DFT results

Compound, Space group, System, Functional, Remark, Result
CaF₂, Fm3̄m, B replacing F (B(F)), r2SCAN with HSE06 band edges, a charge may not be stable; an unsure finite-size correction; the host's gap may be too narrow, transition level ε(−2/−4) measured from the VBM 9.30 eV; transition level ε(−2/−4) measured down from the CBM 0.14 eV
loss of H⁻ from SnH(OH)₂ on gas-phase electron attachment to leave neutral Sn(OH)₂, -, -, B2GP-PLYP-D3(BJ)//ωB97X-D3(BJ), not checked against measurements, thermodynamic threshold (T = 0 K) 0.26 eV
"In-Ga-Zn oxide (amorphous, 4:1:1 metal atomic ratio)", -, "O atom (bonded to 1 In, 1 Ga and 1 Zn at 1.83 to 2.10 Å), defect-free quenched configuration #3", r²SCAN, such values missed their lab check; a learned potential made the glass, ¹⁷O QCC (C_Q) 4.77 MHz; electric field gradient asymmetry parameter 0.87
the aqueous cleavage of the Si-O bond of SiH(OSiH3)2-OSiH3 (a cluster model of hydrogen silsesquioxane) by HF with H3O⁺, -, "3 further explicit waters, etchant at 1 mol/L, its parts already together, associative path", ωB97M-V/SMD//B3LYP-D4, this method missed its lab check, "gas-phase electronic energy term in the Gibbs free energy barrier ΔG‡ at 25 °C 11.5 kJ/mol; continuum solvation correction ΔΔG_solv to the free-energy barrier at 25 °C -7.4 kJ/mol; ZPE correction to the activation free energy at 25 °C 11.2 kJ/mol; ΔH‡_thermal (25 °C, excl. ZPE) -1.4 kJ/mol; entropy term (-TΔS) of the free energy barrier at 25 °C 61.2 kJ/mol"